Simulation summary

compound & symmetry & system & theory & result \\
\hline
CN$_{3}$Nb$_{4}$ & No. 25 & - & PBEsol & heat of formation -1.1 eV/atom \\
CoCuTiW & No. 47 & uniaxially strained by +2% along [001], zero transverse strain & HSE06 & density of states within about 0.2 eV of the Fermi energy 0.646 states/eV per atom; average Fermi velocity 4.626 10⁵ m/s \\